Simulation summary

Si(001)-2×1 without spectator adsorbates, band of the antisymmetric Si-H stretch of SiH2 bonded to two Ge (one mode per cell) at the reacting site before the step SiH2* → SiH* + H* (bridging neighbouring atoms of two dimers in one row (Ge and Ge)), simulation cell of 2.4 nm²; rev-vdW-DF2; mean length of the bonds involved in the stretch 1.503 angstrom
amorphous multicomponent oxide with In, Ga and Zn cations in a mole ratio of 2:3:1, Zn atom (neighbours O at 1.96, 2.06, 2.12 and 2.22 Å; H at 1.73 Å; nearest metal In at 2.87 Å; 1.73 Å from the defect) at an O vacancy with one H 2.3 Å away (charge 0; as H on metal; the missing O was bonded to 2 In and 1 Ga; the metals nearest to the vacant site are Ga at 1.6 Å, In at 1.9 Å, In at 3.3 Å, In at 3.4 Å and Ga at 3.6 Å); HSE06 on r2SCAN geometries (remark: a learned potential made the glass; this form is never the stable one in HSE06); s-like net spin within the atom's PAW radius 0.002 electrons; p-orbital spin population in the atom's PAW sphere 0.002 electrons; on-site d spin population (PAW sphere) 0.002 electrons
HfO2 (Pca21), C on O's site next to F on O's site, charge 0, spin 1/2, on the O site with 3 Hf at a mean 2.10 Å and the O site with 4 Hf at a mean 2.18 Å, about C1 symmetry, nucleus: O with 4 Hf at 2.14 to 2.25 Å, 2.53 Å from the atom with the most spin; HSE06 (remark: this charge is never the stable one; the electron may be partly the host's own; the sign means little, as η is near 1); CQ(¹⁷O) 1.04 MHz; quadrupolar asymmetry parameter ηQ 0.98
the reactant complex of the gas-phase protolysis Ta(CH3)3Cl2 + CH3CH2OH → Ta(CH3CH2O)(CH3)2Cl2 + CH4, singlet; ωB97M-V//ωB97X-D3(BJ) (remark: not checked against measurements); relative enthalpy at 298 K (vs. separated reactants) -37.8 kJ mol⁻¹
Al(C2H5)3* on Al-terminated D0₂₃ (tI16) ZrAl3(110); rev-vdW-DF2 (remark: this method missed its lab check on binding energies; some starts fell apart, so it may be short-lived); free energy of adsorption with harmonic vibrational contributions at 200 °C and 10 Pa 0.09 eV; free energy of adsorption with harmonic vibrational contributions at 300 °C and 10 Pa 0.39 eV; free energy of adsorption with harmonic vibrational contributions at 400 °C and 10 Pa 0.68 eV
FeAl (Pm-3m), in tension along [111], other stresses relaxed; r2SCAN (remark: a lower, probably false magnetic state was set aside; run without spin, though a magnetic state lies lower at the highest stress; past the first instability in r2SCAN); transverse strain perpendicular to the loading direction and to [1-10] at 32.5% tensile strain -6.1 %
4H-SiC (P63mc), Cl on C's site next to Ga on Si's site, 4H polytype, charge -2, on the C site with 4 Si at 1.88 to 1.90 Å and the Si site with 4 C at 1.88 to 1.89 Å, atom: Ga with 3 C at 1.94 Å and 1 Cl at 2.30 Å, part of the defect; HSE06 ΔSCF on r2SCAN geometries (remark: such values missed their lab check, which had only other elements); Ga 2p binding energy minus that of gallium substituting for silicon in charge state -1 0.71 eV
gas-phase reaction WO(NH2)3Cl + NH3 → WO(NH2)4 + HCl; transition-state theory with Eckart tunneling on ωB97M-V//ωB97X-D3(BJ) (remark: this method missed its lab check on rates); log10 per-collision reaction probability (HPL, 100 °C) -14.3; log10 per-collision reaction probability (HPL, 200 °C) -11.9; log10 per-collision reaction probability (HPL, 300 °C) -10.4; log10 per-collision reaction probability (HPL, 400 °C) -9.4
α-cristobalite SiO2(101) with 4.9 single silanols per nm², reaction O-Ga(NMe2)2* + H → O-Ga(NMe2)* + HNMe2 (ligand's removal by a hydrogen atom; following O-H* + Ga(NMe2)3 → O-Ga(NMe2)2* + HNMe2; the grafted Ga is bonded to one O and one OH of the surface), 1.63 nm² cell; r2SCAN+rVV10 (remark: the saddle may be that of another motion); TS distance between the H and N atoms that become bonded 2.62 angstrom; d(Ga–N) at the TS (bond cleaved) 1.88 angstrom; lower bound on ν‡ (imaginary mode, absolute value) 214 1/cm
amorphous In-Ga-Zn oxide (In:Ga:Zn = 2:1:2), Ga atom (bonded to 4 O at 1.83 to 1.91 Å), defect-free, quenched sample 6; LAK on r2SCAN geometries (remark: such values missed their lab check; a learned potential made the glass); C_Q(⁷¹Ga) -14.1 MHz
cuprite (Cu2O), nitrogen–hydrogen defect pair (N_O–H_i), charge state 0, Cs symmetry; RPBE at r2SCAN's lattice (remark: the structure may be metastable in r2SCAN); nitrogen–hydrogen bond distance in the defect center 1.044 angstrom
bare (100)-oriented TiN surface, ordered monolayer of the sulfonic acid C18H38O3S (R-SO3H → RSO3* + ½ H2, R = octadecyl), 2-molecule cell, 4.48 molecules/nm²; optB88-vdW on rev-vdW-DF2 geometries (remark: not checked against measurements; noisy by about 0.05 eV); work function of the unfunctionalized surface 3.18 eV
Ag (No. 225), vacancy-assisted beryllium migration, replacing silver, with a silver-site vacancy as its partner; PBEsol on r2SCAN geometries (remark: the same calculation in r2SCAN missed its lab check on differences between solutes); Q with thermal equilibrium vacancies 1.39 eV; extrinsic diffusion activation energy (fixed vacancy concentration) 0.40 eV
Si,C-codoped wurtzite Al0.67Sc0.33N with 8.33% of the cation sites occupied by Si and 8.33% of the anion sites by C, zero stress, single Al28Sc16Si4C4N44 SQS, homogeneous polarization switching via the nonpolar h-BN-like phase; LDA (remark: not checked against measurements); polarisation switching barrier 104.5 meV per formula unit; E_reversed − E_initial (dopants fixed in place) 44.3 meV per formula unit; spontaneous polarisation along c, taken as half the switched charge 107.9 μC/cm²
ZrHfO4 (No. 7), carbon–titanium defect pair (C_O–Ti_Hf), ordered alloy, lowest-energy configuration for each charge state; HSE06 (remark: not checked against measurements); lowest eigenvalue of the elastic dipole tensor in charge state +2, with the Fermi level at the VBM (positive for lattice expansion) -5.3 eV; P2 (principal elastic dipole components ordered P1 ≤ P2 ≤ P3, positive = expansive), q = +2, EF = E_VBM 0.3 eV; most positive principal value of the elastic dipole tensor for charge state +2, Fermi level pinned at the VBM (positive for an expansive defect) 5.2 eV
gaseous Pt(CO)3(NH3), name: amminetricarbonylplatinum; binary-encounter-Bethe (BEB) theory on G0W0 levels//ωB97X-D3(BJ) (remark: not checked against measurements); total cross section for ionization by electron impact at 10 eV 0.664 Å²; total cross section for ionization by electron impact at 12 eV 1.82 Å²; total cross section for ionization by electron impact at 15 eV 3.52 Å²; total cross section for ionization by electron impact at 20 eV 7.22 Å²; total cross section for ionization by electron impact at 30 eV 13.1 Å²; total cross section for ionization by electron impact at 50 eV 18.3 Å²